DFT results

formula; symmetry; case; method; remark; surface energy per unit area [J/m^2]; experiment
anti-CdCl2-type Cs2O; R-3m; (11-20) surface, 10.3 Å film; PET-MAD-S 1.6+D3(BJ) (machine-learned potential); -; 0.34; -
Heusler MnAu2Al (110) surface; -; 4.5 Å film; LDA (VWN); doubtful: it includes the strain energy of another functional's geometry; 1.38; -
TiTaAl4 (010) surface; Amm2, #38; 5.8 Å film; PBE; doubtful: it includes the strain energy of another functional's geometry; 1.76; -
CoAg (110) surface; P4/nmm, #129; 7.7 Å film; PET-OMat-S (machine-learned potential); -; 1.24; -
α-TiPt (100) surface; -; 6.9 Å film; PBEsol; doubtful: it includes the strain energy of another functional's geometry; 2.15; -
NiAuSn2; P-3m1; (11-20) surface, 8.4 Å film; r²SCAN; doubtful: it includes the strain energy of another functional's geometry; 1.03; -
NaCuSe (100) surface; P4/nmm, #129; 10.1 Å film; PBE; doubtful: it includes the strain energy of another functional's geometry; 0.36; -
ordered Mg0.5Zn0.5O (100) surface; Cmmm, #65; 3.9 Å film; rigid-ion Morse (force field); -; 3.01; -
rock-salt tin selenide (110) surface; -; 10.5 Å film; CHGNet 0.3.0 (machine-learned potential); -; 0.13; -
BeGeAs2 (11-20) surface; R3m, #160; 3.8 Å film; rev-vdW-DF2; doubtful: it includes the strain energy of another functional's geometry; 0.75; -
Nb3VC2 (11-20) surface; P3m1, #156; 7.7 Å film; r²SCAN; -; 3.11; -
corundum-type indium oxide (0001) surface; -; 12.3 Å film; r²SCAN; -; 1.37; -
ScNiSi (010) surface; Pnma, #62; 4.0 Å film; PBE; -; 1.77; -
Fe5Co2Ni3 (110) surface; P2/m, #10; 6.4 Å film; EAM (force field); -; 1.87; -
rutile tin dioxide (001) surface; -; 8.0 Å film; rigid-ion Morse (force field); -; 2.57; -
MnCo2Ni (110) surface; Pmm2, #25; 6.1 Å film; PBE; -; 1.99; -
CsCl-type AlRu (110) surface; -; 6.4 Å film; PBEsol; doubtful: it includes the strain energy of another functional's geometry; 2.53; -
germanium monosulfide (GeS); R3m, #160; (11-20) facet, 9.4 Å film; PBEsol; -; 0.36; -
Ni2Ge; Pnma; (001) surface, 7.3 Å film; SevenNet-0 (machine-learned potential); -; 1.42; -
CaAl2Si2 (11-20) surface; P-3m1, #164; 8.3 Å film; PBEsol; -; 0.99; -
copper (Cu); Fm-3m, #225; (001) facet, 8.9 Å film; LDA; -; 1.97; Cu (Fm-3m): mean surface energy 1.72 J/m² (polycrystal)
barium disilicide (BaSi2); P6/mmm, #191; (11-20) facet, 10.2 Å film; optB88-vdW; doubtful: it includes the strain energy of another functional's geometry; 0.40; -
wurtzite ZnO; P63mc; (10-10) surface, 8.5 Å film; PBEsol; -; 1.21; -
ordered Cs0.5Rb0.5Cl (10-10) surface; P-3m1, #164; 4.0 Å film; PET-OMAD-S (machine-learned potential); -; 0.14; -
Co; Fm-3m; (001) surface, 19.3 Å film; vdW-DF-cx; doubtful: it includes the strain energy of another functional's geometry; 3.28; Co (Fm-3m): mean surface energy 2.282 J/m² (high temperature, near melting point)
NiCo2SiGe (11-20) surface; P-6m2, #187; 3.8 Å film; PBE; -; 1.50; -
Zr2Si; I4/mcm; (101) surface, 10.3 Å film; PBE; doubtful: it includes the strain energy of another functional's geometry; 1.97; -
AgBiS; Pnma; (010) surface, 4.4 Å film; PBE; -; 0.20; -
orthorhombic tridymite (silica); C2221, #20; (110) facet, 13.1 Å film; MACE-MPA-0 (machine-learned potential); -; 1.69; SiO2 (phase not stated): mean surface energy 0.287 J/m² (surface free energy in vacuo)
GaAlAs2; P3m1; (11-20) surface, 4.0 Å film; PET-OMat-S (machine-learned potential); -; 0.49; -
B2 nickel monoaluminide (110) surface; -; 8.1 Å film; optB86b-vdW; doubtful: it includes the strain energy of another functional's geometry; 1.82; -
cotunnite (lead chloride); Pnma, #62; (010) facet, 9.0 Å film; PET-MAD-S 1.6 (machine-learned potential); -; 0.16; -